Calculated properties

With r2SCAN+rVV10, we obtain for a supported cluster of 5 indium atoms on bare β-Si3N4(0001) (lowest flat-lying form) (remark: the surface is metastable, as it has a lower form) a shortest In-In distance within the cluster of 2.92 Å, a shortest distance to a surface N atom of 2.22 Å, a net Bader charge on the cluster of 2.80 e, a net Hirshfeld spin moment on the cluster of 0.5 μB and an adhesion energy against the free cluster frozen in this shape (positive if bound) of 11.89 eV.